tetragonal CoFe2Pt(100) in No. 119 (t_film = 5.4 Å) was studied in BEEF-vdW, where its theoretical band gap equals 0.00 eV.

Within PBEsol, a Sb substitutional on W (site 2 of 3) in monoclinic N5V2W3 in No. 8 (1 in every 9 substituted) (remark: doubtful: the cell isn't fully relaxed) is found to have a density of states within about 0.4 eV of the Fermi level of 0.267 states/eV per atom.

Within PET-OMat-S (machine-learned potential), a neutral Ta-on-Ti antisite defect in orthorhombic Co4Ir2TaTi in No. 25 (32 atoms per supercell, pure elements as reference) is found to have a defect formation energy of 0.28 eV.

Within r2SCAN, the (001) surface of Au3Ag4In2 in C2/m (8.2 Å film) (remark: doubtful) is found to have a density of states within about 0.2 eV of the Fermi level of 0.340 states/eV per atom.

Within PBEsol, rhombohedral Au4InMgSc2(11-20) in No. 166 (t_film = 7.0 Å) is found to have a density of states within about 0.2 eV of the Fermi level of 0.562 states/eV per atom.

Within HSE06, trigonal Bi2CuZr6 in No. 157 is found to have a density of states within about 0.4 eV of the Fermi level of 0.587 states/eV per atom.

Within r2SCAN, a neutral vacancy on the Ba sublattice in monoclinic Ba2O8Zr3 in No. 12 (26-atom host supercell) is found to have a net spin moment of the cell of 2 μB and a largest spin moment on one atom of 0.792 μB.

Within SOGGA11, a Br substitutional on Se (next to 2 Ag, 3 Ca and 1 Y) in monoclinic AgCa2Se4Y in No. 10 (1 in every 16 substituted) (remark: doubtful) is found to have a net spin moment of the cell of 0.352 μB and a largest spin moment on one atom of 0.039 μB.

A freestanding sheet of monoclinic Pt2S3Se in No. 11 (1-layer) was studied in sX-LDA, where its theoretical band gap equals 1.82 eV.

A neutral vacancy on the Ge sublattice (site 3 of 3) in orthorhombic CGe5Si2 in No. 35 (32 atoms per supercell, pure elements as reference) was studied in r2SCAN, where its defect formation energy equals 1.92 eV.

A neutral Sb-on-Bi antisite defect in monoclinic As2BiSb in No. 6 (32-atom host supercell) was studied in HSE06, where its density of states within about 0.4 eV of the Fermi level equals 0.103 states/eV per atom.

Within r2SCAN, the (101) surface of Co2PtNi2Al5 in P4/mmm (8.3 Å film) (remark: doubtful) is found to have a work function of 4.20 eV.